DFT results

According to GGA-PBEsol, orthorhombic titanium orthosilicate in Cmmm, no. 65 (in the GeSiO4 lattice) (remark: doubtful) has a ⟨ε∞⟩ of 5.591 and a n_avg (long-wavelength limit, mean over directions) of 2.365. According to GGA-PBEsol, monoclinic MgIn2Se2Te2 in C2, no. 5 (remark: doubtful) has a ⟨ε∞⟩ of 8.301 and a n_avg (long-wavelength limit, mean over directions) of 2.881. At the GGA-PBEsol level, tetragonal PbGe4SiN8 in I-4, no. 82 (remark: doubtful) shows a ⟨ε∞⟩ of 6.535 and a n_avg (long-wavelength limit, mean over directions) of 2.556. At the GGA-PBEsol level, rhombohedral Li2SiWO6 in R-3, no. 148 (R-3 site ordering, fraction of unlike pairs = 100%) shows a ⟨ε∞⟩ of 4.134, a n_avg (long-wavelength limit, mean over directions) of 2.033 and a signed birefringence (nε − nω) of -0.322. At the AK13 level, rhombohedral BaSrScSbO6 in R3, no. 146 shows a ⟨ε∞⟩ of 3.957, a n_avg (long-wavelength limit, mean over directions) of 1.989 and a signed birefringence (nε − nω) of -0.005. At the GGA-PBEsol level, CaCd2P2 in P-3m1 (-1% biaxial strain in the (0001) plane) (remark: doubtful) shows a ⟨ε∞⟩ of 11.99 and a n_avg (long-wavelength limit, mean over directions) of 3.463. At the GGA-PBEsol level, tetragonal InGa2Al2P5 in I-4m2, no. 119 (under biaxial strain of -1.5% in the (001) plane) (remark: doubtful) shows a ⟨ε∞⟩ of 9.769 and a n_avg (long-wavelength limit, mean over directions) of 3.126. At the GGA-PBEsol level, rhombohedral NaRhS2 in R-3m, no. 166 (remark: doubtful) shows a ⟨ε∞⟩ of 11.54 and a n_avg (long-wavelength limit, mean over directions) of 3.397. At the HLE16 level, orthorhombic ZnHg3S2Se2 in Fmm2, no. 42 (remark: doubtful) shows a ⟨ε∞⟩ of 7.070 and a n_avg (long-wavelength limit, mean over directions) of 2.659. At the GGA-PBEsol level, tetragonal Sr2ZrO2Te2 in I4/mmm, no. 139 (remark: doubtful) shows a ⟨ε∞⟩ of 9.329 and a n_avg (long-wavelength limit, mean over directions) of 3.054. Measurements on Mg2P2O7 (P21/c) find a refractive index of 1.604 (monoclinic, at 589 nm). According to GGA-PBEsol, alpha-dimagnesium diphosphate in P21/c, no. 14 has a ⟨ε∞⟩ of 2.747 and a n_avg (long-wavelength limit, mean over directions) of 1.657. At the GGA-PBEsol level, tetragonal SrLa2Se2F4 in I4/mmm, no. 139 (remark: doubtful) shows a ⟨ε∞⟩ of 5.136 and a n_avg (long-wavelength limit, mean over directions) of 2.266. At the r2SCAN meta-GGA level, triclinic C6H6AlIO2 in P-1, no. 2 shows a ⟨ε∞⟩ of 3.058 and a n_avg (long-wavelength limit, mean over directions) of 1.749. At the GGA-PBEsol level, trigonal Sr3ZrTi2O9 in P-3m1, no. 164 shows a ⟨ε∞⟩ of 5.660, a n_avg (long-wavelength limit, mean over directions) of 2.379 and a signed birefringence (nε − nω) of -0.004. According to GGA-PBEsol, orthorhombic YGeNO2 in I212121, no. 24 (remark: doubtful) has a ⟨ε∞⟩ of 6.114 and a n_avg (long-wavelength limit, mean over directions) of 2.473. According to N12, monoclinic sodium hydroselenide in C2/m, no. 12 has a ⟨ε∞⟩ of 3.062, an onset energy of strong light absorption (abs. coeff. 10/μm) of 3.620 eV, a R(589 nm) of 10.78 %, an index of refraction n for 589 nm light of 1.977, an extinction coefficient κ (λ = 589 nm) of 0.000 and an index of refraction n for 193 nm light of 1.744.